Relaxed structures from a DFT study of interstitial O at the threading edge (a-type) dislocation in GaN (P63mc)

They can include metastable forms and reference structures, such as a clean host or a free molecule. Learned potentials proposed many of the starting structures, and made any amorphous part.

The defect in the perfect supercell (Ga336N336O, charge +1, net moment 1 μB), relaxed in r2SCAN:
673
Lattice="17.5099 -19.2996 0 20.6935 19.2996 0 0 0 10.3674" pbc="T T T"
Ga 6.376 -3.682 0.002
Ga 4.791 -0.922 0.002
Ga 33.398 -0.925 0
Ga 36.573 -0.934 0.001
Ga 34.91 1.844 0.002
Ga 6.491 1.859 -0.001
Ga 20.693 10.105 -0.001
Ga 23.876 10.108 -0.001
Ga 19.09 12.846 0.003
Ga 22.285 12.858 0.006
Ga 25.47 12.862 0.002
Ga 17.49 15.61 0.004
Ga 20.66 15.571 0.012
Ga 23.884 15.608 0.008
Ga 17.247 -17.43 0.057
Ga 1.541 -1.109 0.146
N 15.903 -14.7 1.945
N 19.1 -14.715 1.935
N 22.306 -14.697 1.94
N 17.51 -11.955 1.944
N 20.697 -11.954 1.94
N 11.136 -11.945 1.947
N 14.32 -11.946 1.946
N 23.888 -11.943 1.943
N 9.548 -9.189 1.948
N 12.733 -9.191 1.946
N 15.919 -9.195 1.944
N 19.102 -9.196 1.943
N 22.287 -9.194 1.942
N 25.474 -9.188 1.944
N 11.144 -6.434 1.947
N 14.328 -6.437 1.945
N 17.511 -6.438 1.944
N 20.693 -6.437 1.943
N 23.876 -6.435 1.944
N 27.061 -6.433 1.945
N 30.243 -6.433 1.948
N 9.555 -3.677 1.948
N 12.739 -3.679 1.946
N 15.921 -3.68 1.944
N 19.102 -3.68 1.944
N 22.283 -3.679 1.944
N 25.465 -3.677 1.945
N 28.647 -3.676 1.947
N 7.969 -0.918 1.947
N 11.152 -0.92 1.945
N 14.333 -0.921 1.945
N 17.513 -0.921 1.944
N 20.693 -0.921 1.945
N 23.873 -0.92 1.945
N 27.053 -0.919 1.947
N 30.233 -0.918 1.949
N 3.206 1.832 1.913
N 6.398 1.844 1.946
N 9.573 1.841 1.946
N 12.749 1.839 1.945
N 15.926 1.838 1.945
N 19.104 1.838 1.945
N 22.283 1.839 1.946
N 25.461 1.84 1.946
N 28.637 1.841 1.948
N 7.979 4.602 1.942
N 11.158 4.599 1.944
N 14.336 4.596 1.945
N 17.515 4.596 1.946
N 20.694 4.596 1.947
N 23.874 4.598 1.947
N 27.053 4.599 1.948
N 30.233 4.599 1.948
N 33.414 4.599 1.949
N 9.562 7.357 1.943
N 12.743 7.354 1.945
N 15.923 7.352 1.947
N 19.104 7.353 1.948
N 22.285 7.354 1.949
N 25.466 7.355 1.949
N 28.647 7.356 1.948
N 11.147 10.111 1.945
N 14.329 10.109 1.947
N 17.446 -17.449 1.994
N 7.96 -6.432 1.95
N 6.37 -3.677 1.955
N 31.829 -3.678 1.951
N 4.781 -0.926 1.952
N 33.413 -0.92 1.953
N 36.598 -0.927 1.957
N 31.811 1.842 1.951
N 34.982 1.84 1.955
N 17.51 10.106 1.95
N 20.693 10.109 1.952
N 23.876 10.111 1.952
N 27.059 10.111 1.95
N 15.915 12.864 1.951
N 19.096 12.857 1.956
N 22.284 12.865 1.959
N 25.47 12.865 1.954
N 17.501 15.617 1.958
N 20.68 15.604 1.966
N 23.881 15.613 1.961
N 1.585 -0.992 2.066
Ga 1.567 0.904 2.498
Ga 14.306 -15.62 2.589
Ga 17.491 -15.604 2.59
Ga 20.704 -15.605 2.552
Ga 12.725 -12.862 2.587
Ga 15.908 -12.86 2.585
Ga 19.103 -12.866 2.577
Ga 22.297 -12.852 2.582
Ga 11.139 -10.107 2.586
Ga 14.323 -10.107 2.584
Ga 17.51 -10.111 2.582
Ga 20.695 -10.108 2.58
Ga 23.884 -10.101 2.582
Ga 27.068 -10.104 2.583
Ga 9.552 -7.353 2.587
Ga 12.736 -7.353 2.585
Ga 15.92 -7.355 2.583
Ga 19.102 -7.354 2.582
Ga 22.285 -7.352 2.582
Ga 28.652 -7.35 2.585
Ga 25.47 -7.348 2.583
Ga 4.782 -4.605 2.598
Ga 7.966 -4.598 2.59
Ga 11.149 -4.598 2.586
Ga 14.331 -4.599 2.584
Ga 17.512 -4.598 2.583
Ga 20.693 -4.597 2.583
Ga 23.874 -4.596 2.583
Ga 27.056 -4.595 2.585
Ga 30.236 -4.597 2.588
Ga 3.209 -1.868 2.628
Ga 6.385 -1.844 2.589
Ga 9.565 -1.841 2.585
Ga 12.745 -1.842 2.584
Ga 15.925 -1.842 2.583
Ga 19.104 -1.841 2.583
Ga 22.283 -1.84 2.583
Ga 25.462 -1.839 2.585
Ga 28.641 -1.839 2.587
Ga 31.819 -1.842 2.59
Ga 34.996 -1.847 2.594
Ga 4.814 0.906 2.566
Ga 7.993 0.917 2.587
Ga 11.165 0.917 2.585
Ga 14.34 0.917 2.584
Ga 17.517 0.917 2.584
Ga 20.694 0.917 2.584
Ga 23.871 0.918 2.585
Ga 27.048 0.919 2.586
Ga 30.222 0.918 2.589
Ga 33.392 0.916 2.595
Ga 36.553 0.902 2.607
Ga 6.394 3.686 2.58
Ga 9.573 3.681 2.583
Ga 12.75 3.677 2.584
Ga 15.927 3.675 2.584
Ga 19.105 3.675 2.585
Ga 22.284 3.676 2.586
Ga 25.462 3.677 2.586
Ga 28.641 3.678 2.587
Ga 31.819 3.679 2.588
Ga 7.975 6.443 2.582
Ga 11.155 6.437 2.583
Ga 14.334 6.433 2.585
Ga 17.514 6.432 2.586
Ga 20.695 6.433 2.587
Ga 23.875 6.434 2.587
Ga 27.055 6.435 2.587
Ga 30.236 6.436 2.587
Ga 12.739 9.192 2.585
Ga 15.919 9.188 2.587
Ga 19.102 9.188 2.589
Ga 22.285 9.189 2.59
Ga 25.467 9.191 2.589
Ga 28.65 9.191 2.588
Ga 14.323 11.945 2.588
Ga 17.503 11.94 2.592
Ga 20.691 11.942 2.594
Ga 23.877 11.944 2.594
Ga 27.063 11.945 2.591
Ga 15.906 14.699 2.592
Ga 19.085 14.687 2.601
Ga 22.282 14.697 2.602
Ga 20.65 17.425 2.633
N 14.318 -15.621 4.542
N 17.503 -15.606 4.536
N 20.706 -15.604 4.514
N 12.729 -12.864 4.539
N 15.914 -12.865 4.538
N 19.105 -12.871 4.534
N 22.294 -12.86 4.534
N 11.14 -10.107 4.539
N 14.325 -10.109 4.537
N 17.511 -10.115 4.535
N 20.695 -10.113 4.534
N 23.881 -10.106 4.534
N 27.065 -10.107 4.536
N 9.551 -7.35 4.54
N 12.735 -7.353 4.538
N 15.919 -7.357 4.536
N 19.102 -7.357 4.535
N 22.285 -7.355 4.535
N 25.469 -7.351 4.536
N 28.651 -7.351 4.538
N 7.962 -4.593 4.543
N 11.146 -4.596 4.539
N 14.329 -4.599 4.537
N 17.512 -4.6 4.536
N 20.693 -4.599 4.535
N 23.874 -4.598 4.536
N 27.057 -4.595 4.537
N 30.238 -4.596 4.54
N 6.375 -1.835 4.545
N 9.559 -1.839 4.539
N 12.742 -1.841 4.537
N 15.923 -1.842 4.536
N 19.103 -1.842 4.536
N 22.283 -1.841 4.536
N 25.463 -1.84 4.537
N 28.644 -1.839 4.539
N 31.824 -1.84 4.543
N 35.006 -1.841 4.549
N 1.595 0.932 4.522
N 4.807 0.915 4.524
N 7.98 0.919 4.538
N 11.158 0.917 4.537
N 14.336 0.916 4.536
N 17.515 0.916 4.536
N 20.694 0.917 4.537
N 23.873 0.918 4.538
N 27.051 0.918 4.539
N 30.229 0.918 4.541
N 33.407 0.917 4.545
N 36.579 0.908 4.549
N 6.384 3.682 4.532
N 9.565 3.678 4.535
N 12.745 3.676 4.536
N 15.925 3.675 4.537
N 19.105 3.675 4.538
N 22.284 3.676 4.538
N 25.464 3.677 4.539
N 28.645 3.678 4.54
N 31.826 3.678 4.541
N 7.969 6.438 4.534
N 11.151 6.435 4.536
N 14.332 6.433 4.537
N 17.513 6.433 4.539
N 20.695 6.434 4.54
N 23.876 6.435 4.54
N 27.057 6.436 4.54
N 30.239 6.436 4.54
N 12.737 9.191 4.538
N 15.919 9.19 4.54
N 19.103 9.192 4.542
N 22.285 9.193 4.543
N 25.467 9.194 4.542
N 28.65 9.193 4.541
N 14.324 11.947 4.54
N 17.507 11.946 4.545
N 20.693 11.95 4.548
N 23.876 11.951 4.547
N 27.061 11.95 4.544
N 15.911 14.703 4.545
N 4.776 -4.592 4.552
N 3.201 -1.843 4.569
N 19.095 14.702 4.554
N 22.285 14.711 4.557
N 20.67 17.455 4.573
Ga 3.217 1.853 5.009
Ga 17.47 -17.449 5.12
Ga 1.586 -0.935 5.14
Ga 15.901 -14.697 5.182
Ga 19.098 -14.702 5.164
Ga 22.31 -14.691 5.159
Ga 11.135 -11.944 5.178
Ga 14.318 -11.944 5.177
Ga 17.507 -11.948 5.172
Ga 20.697 -11.945 5.171
Ga 23.891 -11.938 5.17
Ga 9.548 -9.189 5.179
Ga 12.732 -9.189 5.177
Ga 15.917 -9.192 5.175
Ga 19.102 -9.192 5.173
Ga 22.288 -9.189 5.173
Ga 25.475 -9.185 5.174
Ga 7.961 -6.434 5.181
Ga 11.145 -6.434 5.178
Ga 14.328 -6.436 5.176
Ga 17.511 -6.436 5.174
Ga 20.694 -6.435 5.174
Ga 23.877 -6.433 5.174
Ga 27.06 -6.431 5.176
Ga 30.242 -6.433 5.178
Ga 6.373 -3.68 5.182
Ga 9.558 -3.678 5.178
Ga 12.741 -3.679 5.176
Ga 15.922 -3.679 5.175
Ga 19.103 -3.679 5.175
Ga 22.284 -3.677 5.175
Ga 25.465 -3.676 5.176
Ga 28.646 -3.676 5.178
Ga 31.827 -3.678 5.181
Ga 4.789 -0.926 5.183
Ga 7.975 -0.921 5.178
Ga 11.156 -0.921 5.176
Ga 14.335 -0.921 5.175
Ga 17.514 -0.921 5.175
Ga 20.693 -0.921 5.175
Ga 23.873 -0.92 5.176
Ga 27.052 -0.919 5.177
Ga 30.231 -0.919 5.18
Ga 33.41 -0.922 5.184
Ga 36.587 -0.927 5.202
Ga 6.402 1.849 5.161
Ga 9.577 1.842 5.173
Ga 12.751 1.839 5.175
Ga 15.928 1.837 5.175
Ga 19.105 1.837 5.176
Ga 22.283 1.838 5.176
Ga 25.461 1.839 5.177
Ga 28.638 1.84 5.178
Ga 31.813 1.841 5.18
Ga 34.988 1.842 5.184
Ga 7.983 4.605 5.171
Ga 11.16 4.6 5.174
Ga 14.338 4.596 5.176
Ga 17.516 4.595 5.177
Ga 20.695 4.595 5.178
Ga 23.874 4.596 5.178
Ga 27.053 4.598 5.178
Ga 30.232 4.599 5.179
Ga 33.413 4.599 5.179
Ga 9.564 7.359 5.174
Ga 12.744 7.355 5.176
Ga 15.923 7.352 5.178
Ga 19.104 7.352 5.179
Ga 22.285 7.353 5.18
Ga 25.465 7.354 5.18
Ga 28.647 7.355 5.179
Ga 11.148 10.113 5.176
Ga 14.329 10.109 5.178
Ga 17.51 10.107 5.181
Ga 20.693 10.108 5.183
Ga 23.876 10.11 5.183
Ga 27.059 10.11 5.181
Ga 15.914 12.864 5.182
Ga 19.097 12.86 5.187
Ga 22.284 12.864 5.188
Ga 25.47 12.864 5.186
Ga 17.498 15.618 5.187
Ga 20.684 15.611 5.203
Ga 23.879 15.615 5.204
O 3.299 1.893 6.989
N 17.463 -17.447 7.08
N 15.911 -14.706 7.136
N 19.109 -14.733 7.126
N 22.31 -14.702 7.114
N 17.512 -11.959 7.127
N 20.696 -11.958 7.126
N 11.136 -11.944 7.131
N 14.322 -11.948 7.13
N 23.891 -11.943 7.123
N 9.548 -9.187 7.132
N 12.733 -9.191 7.13
N 15.92 -9.197 7.128
N 19.103 -9.198 7.127
N 22.286 -9.195 7.126
N 25.475 -9.188 7.126
N 7.958 -6.429 7.134
N 11.143 -6.434 7.131
N 14.328 -6.437 7.129
N 17.511 -6.439 7.127
N 20.693 -6.438 7.127
N 23.876 -6.436 7.127
N 27.061 -6.432 7.128
N 30.244 -6.433 7.131
N 6.366 -3.67 7.136
N 9.553 -3.676 7.132
N 12.738 -3.679 7.129
N 15.921 -3.68 7.128
N 19.102 -3.68 7.128
N 22.283 -3.679 7.128
N 25.465 -3.677 7.129
N 28.648 -3.676 7.131
N 31.83 -3.677 7.134
N 1.593 -0.889 7.106
N 4.77 -0.902 7.141
N 7.964 -0.916 7.133
N 11.15 -0.92 7.129
N 14.332 -0.921 7.128
N 17.513 -0.921 7.128
N 20.693 -0.921 7.128
N 23.873 -0.92 7.129
N 27.053 -0.919 7.13
N 30.234 -0.918 7.133
N 33.416 -0.92 7.137
N 9.576 1.845 7.124
N 12.75 1.84 7.127
N 15.927 1.838 7.128
N 19.104 1.838 7.128
N 22.283 1.839 7.129
N 25.461 1.84 7.13
N 28.639 1.841 7.131
N 31.815 1.842 7.131
N 34.991 1.843 7.132
N 6.4 1.854 7.115
N 7.981 4.604 7.124
N 11.159 4.6 7.127
N 14.337 4.597 7.128
N 17.515 4.596 7.129
N 20.695 4.597 7.13
N 23.874 4.598 7.131
N 27.053 4.599 7.131
N 30.234 4.599 7.132
N 33.416 4.599 7.132
N 9.564 7.357 7.126
N 12.744 7.355 7.128
N 15.924 7.353 7.13
N 19.104 7.354 7.132
N 22.285 7.356 7.133
N 25.465 7.357 7.132
N 28.647 7.357 7.132
N 11.148 10.112 7.128
N 14.33 10.11 7.131
N 17.512 10.11 7.133
N 20.694 10.113 7.136
N 23.876 10.115 7.136
N 27.058 10.115 7.134
N 15.917 12.866 7.135
N 19.101 12.868 7.139
N 22.285 12.874 7.142
N 25.466 12.875 7.139
N 17.504 15.622 7.14
N 36.601 -0.92 7.154
N 20.693 15.634 7.153
N 23.873 15.645 7.158
Ga 1.575 0.978 7.518
Ga 14.306 -15.62 7.773
Ga 17.494 -15.629 7.772
Ga 20.721 -15.539 7.778
Ga 12.725 -12.862 7.769
Ga 15.91 -12.863 7.767
Ga 19.101 -12.865 7.767
Ga 22.304 -12.845 7.76
Ga 11.139 -10.107 7.769
Ga 14.323 -10.108 7.768
Ga 17.511 -10.113 7.766
Ga 20.695 -10.109 7.765
Ga 23.885 -10.1 7.764
Ga 27.068 -10.103 7.766
Ga 9.551 -7.351 7.771
Ga 12.735 -7.353 7.768
Ga 15.92 -7.356 7.767
Ga 19.102 -7.355 7.766
Ga 22.285 -7.352 7.766
Ga 25.47 -7.348 7.766
Ga 28.653 -7.35 7.768
Ga 4.775 -4.591 7.78
Ga 7.964 -4.596 7.773
Ga 11.148 -4.597 7.769
Ga 14.331 -4.599 7.767
Ga 17.512 -4.599 7.766
Ga 20.693 -4.598 7.766
Ga 23.874 -4.596 7.767
Ga 27.056 -4.594 7.768
Ga 30.237 -4.596 7.771
Ga 3.167 -1.815 7.793
Ga 6.382 -1.844 7.777
Ga 9.564 -1.841 7.77
Ga 12.745 -1.842 7.768
Ga 15.924 -1.842 7.767
Ga 19.104 -1.841 7.767
Ga 22.283 -1.84 7.767
Ga 25.462 -1.839 7.768
Ga 28.642 -1.839 7.77
Ga 31.82 -1.841 7.774
Ga 34.999 -1.845 7.783
Ga 4.889 0.894 7.78
Ga 8.005 0.92 7.765
Ga 11.168 0.918 7.766
Ga 14.341 0.917 7.767
Ga 17.517 0.917 7.767
Ga 20.694 0.917 7.768
Ga 23.872 0.918 7.768
Ga 27.048 0.919 7.769
Ga 30.224 0.919 7.771
Ga 33.396 0.918 7.772
Ga 36.566 0.915 7.773
Ga 6.403 3.692 7.766
Ga 9.576 3.683 7.766
Ga 12.751 3.677 7.767
Ga 15.928 3.675 7.768
Ga 19.106 3.675 7.768
Ga 22.284 3.676 7.769
Ga 25.463 3.677 7.769
Ga 28.641 3.678 7.77
Ga 31.82 3.679 7.771
Ga 7.978 6.445 7.765
Ga 11.156 6.438 7.766
Ga 14.335 6.434 7.768
Ga 17.515 6.433 7.769
Ga 20.695 6.434 7.77
Ga 23.875 6.434 7.771
Ga 27.055 6.436 7.771
Ga 30.236 6.437 7.77
Ga 12.739 9.193 7.768
Ga 15.92 9.19 7.77
Ga 19.103 9.19 7.772
Ga 22.285 9.191 7.773
Ga 25.467 9.192 7.773
Ga 28.649 9.193 7.771
Ga 14.324 11.947 7.771
Ga 17.506 11.945 7.774
Ga 20.692 11.947 7.778
Ga 23.876 11.949 7.777
Ga 27.06 11.95 7.774
Ga 15.908 14.701 7.775
Ga 19.093 14.702 7.78
Ga 22.281 14.706 7.788
Ga 20.686 17.472 7.791
N 2.1 1.236 9.281
N 14.302 -15.619 9.727
N 17.49 -15.644 9.726
N 20.771 -15.556 9.708
N 12.726 -12.86 9.722
N 15.913 -12.864 9.72
N 19.103 -12.888 9.718
N 22.31 -12.833 9.711
N 11.14 -10.106 9.722
N 14.325 -10.109 9.721
N 17.512 -10.119 9.719
N 20.694 -10.115 9.718
N 23.886 -10.096 9.716
N 27.066 -10.103 9.719
N 9.551 -7.35 9.724
N 12.736 -7.353 9.721
N 15.92 -7.358 9.72
N 19.102 -7.358 9.719
N 22.284 -7.355 9.719
N 28.651 -7.351 9.721
N 25.47 -7.348 9.719
N 4.779 -4.592 9.732
N 7.963 -4.594 9.726
N 11.147 -4.597 9.722
N 14.33 -4.6 9.72
N 17.512 -4.601 9.719
N 20.693 -4.6 9.719
N 23.874 -4.597 9.72
N 27.055 -4.595 9.721
N 30.235 -4.598 9.723
N 34.989 -1.853 9.734
N 6.376 -1.84 9.728
N 9.563 -1.842 9.722
N 12.744 -1.843 9.72
N 15.924 -1.843 9.72
N 19.103 -1.842 9.72
N 22.283 -1.841 9.72
N 25.462 -1.84 9.721
N 28.64 -1.84 9.723
N 31.815 -1.844 9.726
N 4.942 0.92 9.708
N 8.032 0.915 9.714
N 11.176 0.915 9.718
N 14.343 0.915 9.719
N 17.517 0.916 9.72
N 20.694 0.916 9.72
N 23.871 0.917 9.721
N 27.045 0.918 9.722
N 30.212 0.917 9.723
N 33.357 0.911 9.722
N 36.453 0.903 9.72
N 6.409 3.692 9.718
N 9.577 3.68 9.719
N 12.75 3.676 9.72
N 15.927 3.675 9.72
N 19.105 3.675 9.721
N 22.284 3.676 9.722
N 25.463 3.677 9.722
N 28.641 3.678 9.723
N 31.819 3.68 9.725
N 7.976 6.446 9.717
N 11.154 6.437 9.719
N 14.333 6.433 9.721
N 17.514 6.433 9.722
N 20.695 6.434 9.723
N 23.875 6.435 9.724
N 27.056 6.436 9.723
N 30.237 6.438 9.723
N 12.737 9.191 9.721
N 15.918 9.188 9.723
N 19.102 9.19 9.726
N 22.286 9.192 9.726
N 25.468 9.193 9.726
N 28.65 9.194 9.724
N 14.322 11.945 9.724
N 17.501 11.938 9.727
N 20.692 11.947 9.731
N 23.878 11.95 9.73
N 27.061 11.951 9.727
N 15.904 14.697 9.728
N 19.076 14.68 9.731
N 22.283 14.703 9.742
N 20.648 17.402 9.745
N 3.17 -1.822 9.752
N 1.148 0.681 10.052
Ga 15.89 -14.69 10.36
Ga 19.102 -14.73 10.353
Ga 22.356 -14.645 10.36
Ga 17.51 -11.953 10.358
Ga 11.133 -11.942 10.362
Ga 14.317 -11.942 10.361
Ga 20.696 -11.949 10.354
Ga 23.902 -11.922 10.357
Ga 9.548 -9.189 10.362
Ga 12.732 -9.189 10.36
Ga 15.918 -9.194 10.358
Ga 19.102 -9.192 10.357
Ga 22.287 -9.189 10.356
Ga 25.478 -9.18 10.358
Ga 7.961 -6.435 10.364
Ga 11.145 -6.435 10.361
Ga 14.329 -6.437 10.359
Ga 17.511 -6.436 10.358
Ga 20.693 -6.435 10.358
Ga 23.876 -6.433 10.358
Ga 27.061 -6.43 10.36
Ga 30.241 -6.434 10.362
Ga 9.56 -3.68 10.362
Ga 12.742 -3.68 10.36
Ga 15.922 -3.68 10.359
Ga 19.103 -3.679 10.358
Ga 22.283 -3.678 10.358
Ga 25.464 -3.677 10.359
Ga 28.644 -3.677 10.361
Ga 31.823 -3.681 10.365
Ga 7.98 -0.923 10.361
Ga 11.159 -0.922 10.36
Ga 14.337 -0.922 10.359
Ga 17.515 -0.922 10.359
Ga 20.693 -0.921 10.359
Ga 23.872 -0.92 10.36
Ga 27.049 -0.919 10.361
Ga 30.225 -0.92 10.363
Ga 9.607 1.843 10.361
Ga 12.762 1.839 10.359
Ga 15.931 1.837 10.359
Ga 19.106 1.837 10.36
Ga 22.282 1.838 10.36
Ga 25.458 1.839 10.361
Ga 28.628 1.841 10.363
Ga 31.786 1.842 10.365
Ga 3.462 1.938 10.361
Ga 8.002 4.615 10.358
Ga 11.168 4.602 10.359
Ga 14.341 4.597 10.36
Ga 17.517 4.595 10.36
Ga 20.695 4.595 10.361
Ga 23.873 4.597 10.362
Ga 27.051 4.598 10.362
Ga 30.227 4.601 10.362
Ga 33.403 4.606 10.364
Ga 9.57 7.363 10.358
Ga 12.746 7.356 10.36
Ga 15.924 7.351 10.361
Ga 19.104 7.351 10.363
Ga 22.285 7.352 10.363
Ga 25.465 7.354 10.363
Ga 28.645 7.356 10.362
Ga 11.149 10.114 10.36
Ga 14.328 10.108 10.362
Ga 17.508 10.102 10.365
Ga 27.059 10.11 10.364
Ga 15.911 12.86 10.366
